Calculated properties

| Crystal | Symmetry | Case | Method | Remark | Mean distance from Cl to 2 Si neighbours (for the defect's Cl) [Å] |
|---|---|---|---|---|---|
| diamond cubic silicon | Fd-3m | Cl_i-Ge_Si, q = +1, point group C1 | PBEsol at r²SCAN's lattice | may depend on the cell's size and k-points | 2.167 |